Compound, Space group, Case, lab value, Method, Remark, Electron affinity [eV]
(110) γ-cuprous bromide surface, -, 11.9 Å slab, -, RPBE, -, 3.7
Hf4TeS7, -, sheet, -, r²SCAN, -, 5.0
CdCl2, R-3m, "sheet, 1 layer", -, PBE+D3(BJ), -, 4.1
In3Al2As2Sb3, Imm2, "(100) surface, 4.4 Å film", -, GGA-PBE, -, 3.9
AlN (aluminum nitride), #216, "(110) slab, 4.6 Å slab", "AlN (wurtzite, P63mc): electron affinity = 1.9 eV (298 K)", PBE+D3(BJ), -, 3.3
BiSbSe3, -, sheet, -, RPBE, doubtful, 4.8
Zr3SeS5, -, two-dimensional structure, -, GGA-PBE, -, 5.4
(11-20) AlB2P2As surface, #156, 8.3 Å slab, -, GGA-PBEsol, -, 4.7
(100) FeAlF5 surface, #71, 5.4 Å slab, -, GGA-PBE, -, 4.6
WSSe, #160, "two-dimensional structure, 3L", -, PBEsol+D3(BJ)-ATM, doubtful, 3.3
r-boron nitride, -, "two-dimensional structure, 4L", "BN (cubic, F-43m): electron affinity = -0.3 eV", HSE, doubtful, 1.3
GaP (gallium(III) phosphide), -, "(110) slab, 5.8 Å slab", "electron affinity = 3.45 eV (single crystal, (110) face, cleaved surface, approximate preliminary value, photoemission)", r²SCAN, -, 4.9
(100) In2Ga3As5 surface, #119, 6.2 Å slab, -, GGA-PBEsol, -, 4.8
tetradymite-type Sb2SeTe2, R-3m, "sheet, 1 layer", -, DFT-LDA, -, 4.5
Mo4Se5S3, #8, "two-dimensional structure, 2L", -, HSE06@PBE, doubtful, 3.5
(11-20) MnZnS2 surface, #156, 3.8 Å slab, -, HSE, not the ground state, 3.2